DFT results

Si(111) covered with adsorbed hydrogen, reaction SiHCl3(g) + H* → SiHCl2* + HCl(g) (exchange with a surface group; the two bonds swap partners) at a surface Si atom, 1.15 nm² supercell by transition-state theory on RPBE//r2SCAN+rVV10 (remark: not checked against measurements) → log10 reaction rate (s⁻¹ per free site, from the gas, 1 Torr, 400 °C) -19.0, log10 reaction rate (s⁻¹ per free site, from the gas, 1 Torr, 600 °C) -14.2, log10 reaction rate (s⁻¹ per free site, from the gas, 1 Torr, 800 °C) -11.1, log10 reaction rate (s⁻¹ per free site, from the gas, 1 Torr, 1000 °C) -9.0
H-covered diamond(001)-2×1, reaction H(g) + H* → H2(g) (abstraction by a radical) at a surface C atom, 1.01 nm² surface cell by transition-state theory on ωB97M-V//r2SCAN+rVV10 with a CCSD(T) cluster correction (remark: r2SCAN+rVV10 missed its lab check on barriers) → base-10 logarithm of the per-site rate (s⁻¹, per free site) of barrier crossing from the gas at 1 Torr and 700 °C 3.6, base-10 logarithm of the per-site rate (s⁻¹, per free site) of barrier crossing from the gas at 1 Torr and 900 °C 4.0, base-10 logarithm of the per-site rate (s⁻¹, per free site) of barrier crossing from the gas at 1 Torr and 1100 °C 4.2
a-SiO$_2$, surface OH number density = 4.1 per nm², etch step (*O)2SiF2 + HCl(g) → (*O)SiClF2 + *OH (HCl breaking the Si-O back bond), four-coordinate silicon site, initial bond distances 1.58 and 1.58 Å to fluorine, 1.59 and 1.61 Å to oxygen, 1.45 nm² cell by transition-state theory on ωB97M-V//r2SCAN+rVV10 (remark: r2SCAN+rVV10 missed its lab check on barriers; one patch of a glass that a learned potential made; one site of one small amorphous model; the reference surface relaxed to a lower form; the surface is metastable, as it has a lower form) → log10 of the rate per empty site in s⁻¹ for gas-phase reactant at 1 Torr crossing the barrier at 25 °C -17.2, log10 of the rate per empty site in s⁻¹ for gas-phase reactant at 1 Torr crossing the barrier at 250 °C -8.9, log10 of the rate per empty site in s⁻¹ for gas-phase reactant at 1 Torr crossing the barrier at 600 °C -4.4, log10 of the unimolecular rate constant in s⁻¹ at 25 °C, adsorbed state to transition state -12.3, log10 of the unimolecular rate constant in s⁻¹ at 250 °C, adsorbed state to transition state -2.1, log10 of the unimolecular rate constant in s⁻¹ at 600 °C, adsorbed state to transition state 3.3
hydrogen-terminated germanium (111) with one Ge-H bond per top-layer atom, etch step (*Ge)3GeF + HF(g) → (*Ge)2GeF2 + *GeH (HF breaking the Ge-Ge back bond), 1.25 nm² surface cell by transition-state theory on HSE06-D3(BJ)//r2SCAN+rVV10 (remark: r2SCAN+rVV10 missed its lab check on barriers) → log10 reaction rate (s⁻¹ per free site, from gas, 1 Torr, 25 °C) -25.5, log10 reaction rate (s⁻¹ per free site, from gas, 1 Torr, 250 °C) -13.4, log10 reaction rate (s⁻¹ per free site, from gas, 1 Torr, 600 °C) -6.7, common logarithm of the rate coefficient in s⁻¹ for crossing the barrier from the adsorbed state at 25 °C -22.0, common logarithm of the rate coefficient in s⁻¹ for crossing the barrier from the adsorbed state at 250 °C -7.3, common logarithm of the rate coefficient in s⁻¹ for crossing the barrier from the adsorbed state at 600 °C 0.6
4H-polytype SiC(11$\bar{2}$0) otherwise covered by H, reaction SiCl4(g) → SiCl3* + Cl* (dissociative adsorption; SiCl3 goes to the C atom and Cl to the Si atom) at two bonded surface atoms (bare Si and bare C), 1.07 nm² surface cell by transition-state theory on HSE06-D3(BJ)//r2SCAN+rVV10 (remark: r2SCAN+rVV10 missed its lab check on barriers) → base-10 logarithm of the per-site rate (s⁻¹, per free site) of barrier crossing from the gas at 1 Torr and 1100 °C 1.9, base-10 logarithm of the per-site rate (s⁻¹, per free site) of barrier crossing from the gas at 1 Torr and 1350 °C 1.9, base-10 logarithm of the per-site rate (s⁻¹, per free site) of barrier crossing from the gas at 1 Torr and 1600 °C 2.0, log10 of the rate coefficient in s⁻¹ for crossing the barrier out of the adsorbed state at 1100 °C 10.1, log10 of the rate coefficient in s⁻¹ for crossing the barrier out of the adsorbed state at 1350 °C 10.3, log10 of the rate coefficient in s⁻¹ for crossing the barrier out of the adsorbed state at 1600 °C 10.5
clean Ge-terminated Si(001)-(2×1), reaction SiH3CH3(g) → SiH2CH3* + H* (dissociative adsorption) at the two atoms of one dimer (bare Ge and bare Ge), 2.36 nm² surface cell by transition-state theory on rev-vdW-DF2//r2SCAN+rVV10 (remark: r2SCAN+rVV10 missed its lab check on barriers) → base-10 logarithm of the per-site rate (s⁻¹, per free site) of barrier crossing from the gas at 1 Torr and 400 °C -0.3, base-10 logarithm of the per-site rate (s⁻¹, per free site) of barrier crossing from the gas at 1 Torr and 600 °C 0.3, base-10 logarithm of the per-site rate (s⁻¹, per free site) of barrier crossing from the gas at 1 Torr and 800 °C 0.7, base-10 logarithm of the per-site rate (s⁻¹, per free site) of barrier crossing from the gas at 1 Torr and 1000 °C 1.1, log10 of the rate coefficient in s⁻¹ for crossing the barrier out of the adsorbed state at 400 °C 7.2, log10 of the rate coefficient in s⁻¹ for crossing the barrier out of the adsorbed state at 600 °C 8.3
clean Si(001)-(2×1) with one P substituted at the closest like top-layer site that is not bonded to the reaction site, reaction SiH2Cl2(g) → SiHCl2* + H* (dissociative adsorption) at the two atoms of one dimer (bare Si and bare Si), 2.36 nm² surface cell by transition-state theory on rev-vdW-DF2//r2SCAN+rVV10 (remark: r2SCAN+rVV10 missed its lab check on barriers) → base-10 logarithm of the per-site rate (s⁻¹, per free site) of barrier crossing from the gas at 1 Torr and 400 °C 1.7, base-10 logarithm of the per-site rate (s⁻¹, per free site) of barrier crossing from the gas at 1 Torr and 600 °C 1.7, base-10 logarithm of the per-site rate (s⁻¹, per free site) of barrier crossing from the gas at 1 Torr and 800 °C 1.7, base-10 logarithm of the per-site rate (s⁻¹, per free site) of barrier crossing from the gas at 1 Torr and 1000 °C 1.7, log10 of the rate coefficient in s⁻¹ for crossing the barrier out of the adsorbed state at 400 °C 9.0, log10 of the rate coefficient in s⁻¹ for crossing the barrier out of the adsorbed state at 600 °C 9.6
β-Si3N4(10-10) with 4.5 NH2 and 4.5 NH per nm², reaction NH2* + HCOOH → O2CH* + NH3 (surface group's replacement), 1.32 nm² cell by transition-state theory on ωB97M-V//r2SCAN+rVV10 (remark: not checked against measurements; a barrierless path may exist) → base-10 logarithm of the per-site rate (s⁻¹, per free site) of barrier crossing from the gas at 1 Torr and 100 °C -2.0, base-10 logarithm of the per-site rate (s⁻¹, per free site) of barrier crossing from the gas at 1 Torr and 200 °C -1.4, base-10 logarithm of the per-site rate (s⁻¹, per free site) of barrier crossing from the gas at 1 Torr and 300 °C -1.1, base-10 logarithm of the per-site rate (s⁻¹, per free site) of barrier crossing from the gas at 1 Torr and 400 °C -0.8, log10 of the rate coefficient in s⁻¹ for crossing the barrier out of the adsorbed state at 100 °C -1.5, log10 of the rate coefficient in s⁻¹ for crossing the barrier out of the adsorbed state at 200 °C 1.4